Calculated properties

Co3Pd4Ni (P-6m2), Ag substituting for Pd (site 2 of 2), 25% Ag | HSEsol | density of states within about 0.4 eV of the Fermi energy 0.370 states/eV per atom | spin polarisation in the vicinity of the Fermi level -35.34 % | total spin moment m_s of the cell 7.883 μB | largest local magnetic moment (spin contribution) 2.252 μB
CoPd5As (P4/mmm), neutral As interstitial, 28-atom cell | optPBE-vdW | density of states within about 0.4 eV of the Fermi energy 0.740 states/eV per atom | spin polarisation in the vicinity of the Fermi level -7.80 % | total spin moment m_s of the cell 1.536 μB | largest local magnetic moment (spin contribution) 2.092 μB
ordered Sc0.2In0.8N, (100) surface slab, ~7 Å thick ({310} of the parent cubic lattice), outermost In replaced by Y | LDA | calculated smallest direct gap 0.465 eV
cubic perovskite BaMoO3 (Pm-3m), Se substituting for Mo, 12.5% Se | rMS-RPBEl | density of states within about 0.4 eV of the Fermi energy 0.372 states/eV per atom
PbF3 (Fm-3m) | LDA (remark: doubtful: it includes the strain energy of another functional's geometry) | E_f -2.22 eV atom⁻¹
Nb3TaHf2C6 (P-3m1) | TM | density of states within about 0.4 eV of the Fermi energy 0.307 states/eV per atom
Au7Cu2 (P-62m), (10-10) surface, 6.7 Å film | EAM (force field) | γ_surf 1.33 J m⁻²
CuAu3 (Pm-3m), Rh-on-Au substitution (Rh_Au), 1 in every 24 substituted | r²SCAN | lattice constant a 3.999 Å | avg. dopant–NN distance (12 neighbors) 2.785 Å | per-atom volume change ΔV/V_0 -0.931 %
RhIrTa(10-10) slab (P63/mmc), 15.2 Å thick layer | HSE06 (remark: doubtful: it includes the strain energy of another functional's geometry) | γ_surf 2.55 J m⁻²
Mg2CdS2Se (Cmc21) | LDA | m_h* (harmonic average over directions) 0.525 m_e
Mn4NbZr(10-10) slab (P-3m1), 4.2 Å thick layer | HSE06 | magnetic moment 2.45 μB per atom
TaSr3NaO6 (R-3c), neutral Sr vacancy defect (Vac_Sr), supercell size: 44 atoms | r²SCAN | total spin moment m_s of the cell 2 μB | largest local magnetic moment (spin contribution) 0.535 μB
Ga13Mg3 (Amm2) | r²SCAN (remark: doubtful) | density of states within about 0.4 eV of the Fermi energy 0.384 states/eV per atom
BiSbTe3 (Pmn21), sheet, 1 layer | rVV10 | m_h* (harmonic average over directions) 0.700 m_e
ordered Sc0.875Al0.125N (Pmmm) | DD-PBE0 | calculated maximum gap around the Fermi energy 0.766 eV | calculated energy gap between occupied and unoccupied states 0.766 eV
PtBa2, (11-20) surface slab, approx. thickness 9 Å, Cu instead of the outermost Pt | GGA-PBEsol (remark: doubtful) | density of states within about 0.2 eV of the Fermi energy 0.933 states/eV per atom